[r2SCAN] ZrRuIrSn in I-4m2, 99Ru Mössbauer spectrum: Ru isomer shift relative to Ru metal = -0.56 mm/s, quadrupole coupling eQV_zz at the Ru site = 0.10 mm/s, Vzz at the Ru nucleus = 1.33 ×10²¹ V/m², η of the EFG at Ru = 0.00
[r2SCAN] Y2RuGa3 in P63/mmc, 99Ru Mössbauer spectrum: Ru isomer shift relative to Ru metal = -0.36 mm/s, quadrupole coupling eQV_zz at the Ru site = 0.22 mm/s, Vzz at the Ru nucleus = 2.82 ×10²¹ V/m², η of the EFG at Ru = 0.00